Computed values

amorphous SiO2 with 4.1 OH per nm², C atom (in C6H16NSi; bonded to H, N and 2 C; one of 2 alike) of reacted SiH3(NiPr2) (split into C6H16NSi (on O) and H (on Si)), coverage 0.69 per nm² by PBEsol ΔSCF on r2SCAN+rVV10 geometries (remark: not checked against measurements; one small patch, and a learned potential made the glass; the surface is metastable, as it has a lower form; other products may be lower) → core-level C 1s binding-energy shift (relative to C bonded to H, N and 2 C in gaseous SiH3(NiPr2)) 0.12 eV
OH-terminated m-HfO2(-111) (terminal OH: 2.3 nm⁻², bridging OH: 2.3 nm⁻²), C atom (in C7H12HfNO; bonded to H, 2 C and Hf; one of 5 alike) of the adsorbed product of the step O-Hf(C5H5)(NMe2)2* + H2O → O-Hf(C5H5)(NMe2)(OH)* + HNMe2 (earlier: HfCp(NMe2)3 binds at O-H and loses NMe2 as HNMe2), coverage 0.76 per nm² by PBEsol ΔSCF on r2SCAN+rVV10 geometries (remark: not checked against measurements; the product may have lower forms) → C 1s XPS chemical shift vs. C bonded to H, 2 C and Hf in the free HfCp(NMe2)3 molecule -0.05 eV